Computed values

| crystal | system | functional | remark | energy of the pre-reaction complex relative to the gas-phase molecule and the bare glass [eV] |
|---|---|---|---|---|
| glassy InGaZnO₄ | reaction Zn-O + NH3 → Zn-NH2 + H-O of one molecule with one Zn-O bond, one typical scissile bond of 1.97 Å, first coordination shell of the attacked Zn: 5 O, of the leaving O: 1 Zn, 3 In at 92°, 115° and 139° from the bond | r2SCAN on r2SCAN+rVV10 geometries | not checked against measurements; a learned potential made the glass; other bonds change too; the search is unsure in glasses with a metal | 0.20 |